Simulation summary

DFT-r2SCAN gives rhombohedral Ta₂VSnC₂S₂ (space group R3̄m) a volume of 15.1 Å³/atom.
HSE06, with the vacuum from r²SCAN+rVV10 gives rhombohedral KBi(BO₃)₂(0001) (space group R3̄) an electron affinity by HSE06 at the most stable face of 2.03 eV.